First-principles data

Task: estimate the PBEsol result for a (001)-oriented VCo3Pd2 surface [C2/m, monoclinic].
Answer: E_surf 1.9 J/m2

Q: What does r2SCAN+rVV10 give for ErYO2(SeO4) [P21/c] (remark: 4f levels left out)?
A: The computed energy gap is 3.7 eV.

Task: estimate the r2SCAN+rVV10 result for Ni2TeS [P-3m1].
Answer: mass per unit volume 6.26 g cm⁻³, E_compound − E_competing phases 113 meV/atom, cohesive energy Ec 4.11 eV atom⁻¹ and electronic density of states at the Fermi level N(EF) 0.69 per eV per atom

Task: estimate the DFT (HSE06) result for Cu3CdMnAsO6 [C2, monoclinic] (start: HSE06).
Answer: HSE06 starting-point band gap for G0W0 1.80 eV

Q: What does r2SCAN+rVV10 give for Ga2Sn2O3 [P63/mmc]?
A: The computed energy gap is 0.0 eV.

Q: What does PBEsol give for CaTi2V2N5 [C2/m, monoclinic]?
A: The E_f is -1.3 eV atom⁻¹.

Q: What does r2SCAN give for SrIn2WTe6 [P-1, triclinic]?
A: The average volume per atom is 36 Å3/atom.

Q: What does r2SCAN give for Li15PdTe8 [F-43m]?
A: The computed energy gap is 0.0 eV.